First-principles data

## alpha-AlF3 (01-12), 6-fold coordinated site, reaction Al* + 3 F* + 3 Hacac(g) → Al vacancy + Al(acac)3(g) + 3 HF(g) at a top Al atom (originally bonded to 6 F), 1.92 nm² cell
r2SCAN+rVV10 results
remark: this method missed its lab check on which materials etch
overall reaction energy per atom removed: 4.54 eV

## bulk MnCl2 (R-3m), etch reaction MnCl2(s) + 2 HBr(g) → MnBr2(g) + 2 HCl(g)
rev-vdW-DF2//r2SCAN+rVV10 results
remark: only r2SCAN+rVV10 has a lab check's verdict
overall reaction energy per atom removed: 1.72 eV

## surface-fluorinated bixbyite Y2O3(111) (F coverage: 3.1 atoms/nm²), reaction Y* + 3 F* + 3 SiH4(g) → Y vacancy + YH3(g) + 3 SiH3F(g) at a top Y atom (originally bonded to 3 O and 3 F), 1.94 nm² cell
ωB97M-V//r2SCAN+rVV10 results
remark: r2SCAN+rVV10 missed its lab check on which materials etch
overall reaction energy per atom removed: 12.82 eV

## CoCl2 (10-14) with one CoCl2 unit added, reaction Co* + 2 Cl* + DME(g) → CoCl2(DME)(g) (DME = 1,2-dimethoxyethane) at the added Co atom (originally bonded to 4 Cl), 1.49 nm² cell
RPBE//r2SCAN+rVV10 results
remark: not checked against measurements; its electronic state is in doubt
overall reaction energy per atom removed: -0.32 eV

## InF3 bulk (R-3c), etch reaction InF3(s) + 3 CF3COOH(g) → In(CF3COO)3(g) + 3 HF(g)
rev-vdW-DF2//r2SCAN+rVV10 results
remark: only r2SCAN+rVV10 has a lab check's verdict
overall reaction energy per atom removed: 1.78 eV

## CaF2(111) slab, reaction Ca* + 2 F* + TMEDA(g) → Ca vacancy + CaF2(TMEDA)(g) (TMEDA = tetramethylethylenediamine) at a top Ca atom (originally bonded to 7 F), 1.52 nm² cell
RPBE//r2SCAN+rVV10 results
remark: not checked against measurements
overall reaction energy per atom removed: 3.49 eV

## bulk GeO2 (P42/mnm), etch reaction GeO2(s) + 4 HCOOH(g) → Ge(HCOO)4(g) + 2 H2O(g)
rev-vdW-DF2//r2SCAN+rVV10 results
remark: only r2SCAN+rVV10 has a lab check's verdict
overall reaction energy per atom removed: 0.83 eV

## SnF4(001) slab, reaction Sn* + 4 F* + N2H4(g) → Sn vacancy + SnF4(N2H4)(g) at a top Sn atom (originally bonded to 6 F), 1.65 nm² cell
rev-vdW-DF2//r2SCAN+rVV10 results
remark: not checked against measurements
overall reaction energy per atom removed: 1.99 eV

## fluorinated rutile SnO2 (110) facet with 9.3 × 10¹⁴ F atoms/cm², reaction Sn* + 4 F* + 2 SiBr4(g) → Sn vacancy + SnF2Br2(g) + 2 SiFBr3(g) at a top Sn atom (originally bonded to 5 O and 1 F), 1.29 nm² cell
rev-vdW-DF2//r2SCAN+rVV10 results
remark: r2SCAN+rVV10 missed its lab check on which materials etch; sensitive to the slab's thickness
overall reaction energy per atom removed: 2.56 eV

## fluorinated β-Ga2O3(010), with 11.6 F per nm², reaction Ga* + 3 F* + 3 NH3(g) → Ga vacancy + Ga(NH2)3(g) + 3 HF(g) at a top Ga atom (originally bonded to 3 F and 2 O), 1.37 nm² cell
ωB97M-V//r2SCAN+rVV10 results
remark: r2SCAN+rVV10 missed its lab check on which materials etch; the surface is metastable, as it has a lower form
overall reaction energy per atom removed: 6.21 eV

## fluorinated monoclinic HfO2(-111), with 18.3 F per nm², reaction Hf* + 4 F* + HCOOH(g) → Hf vacancy + HfF3(HCOO)(g) + HF(g) at a top Hf atom (originally bonded to 6 F; already out on the surface, 6.3 Å from its lattice site), in a rebuilt form of the surface, 1.31 nm² cell
RPBE//r2SCAN+rVV10 results
remark: r2SCAN+rVV10 missed its lab check on which materials etch; the surface has many rebuilt forms, and lower ones may exist; the surface is metastable, as it has a lower form
overall reaction energy per atom removed: 1.31 eV

## ZrF4 in amorphous form, reaction Zr* + 4 F* + 4 Sn(acac)2(g) → Zr vacancy + Zr(acac)4(g) + 4 SnF(acac)(g) at a top Zr atom (originally bonded to 6 F), 1.39 nm² cell
RPBE//r2SCAN+rVV10 results
remark: r2SCAN+rVV10 missed its lab check on which materials etch; one site of one small amorphous model
overall reaction energy per atom removed: 1.05 eV